{"formula": "thermal ALD of Ir on Ir(211) from Ir(acac)(CO)2, then B2H6", "case": "doses: 10 Pa for 2 s then 100 Pa for 10 s, with 5 s purges, acac: acetylacetonate", "xc": "a mean-field microkinetic model on r2SCAN+rVV10//rev-vdW-DF2 (worse than guessing on published processes)", "remark": "this model missed its lab check; every site acts as a step edge in the model; the precursor already loosens a ligand as it lands; the model has no sink for the precursor's carbon, so any that stays limits growth; saturation is unsure, as dense layers rebuild the surface; no growth of Ir, with solid B favoured; that may be false, as this functional puts deposition too far uphill", "net Ir growth per cycle at 200 °C [atoms/nm²]": 0.00, "net Ir growth per cycle at 400 °C [atoms/nm²]": 0.023}